According to DFT-PBEsol, stannite Cu2MnSnSe4 (space group I-42m) has a magnetic moment per atom of 0.59 Bohr magnetons per atom.
At the DFT-PBE level, MnP-type iron arsenide (space group Pnma, #62) (+3% biaxial strain in the (001) plane) shows a magnetic moment per atom of 0.00 Bohr magnetons per atom.
According to hybrid DFT (HSE06), Ba2TiRuO6 (space group Fm-3m) (started as I4/m) (remark: doubtful) has a magnetic moment per atom of 0.20 Bohr magnetons per atom.
At the DFT-PBE level, a 2D form of copper(II) chloride (-3% uniaxial strain in its plane, at right angles to a shortest lattice vector) (remark: doubtful) shows a magnetic moment per atom of 0.04 Bohr magnetons per atom.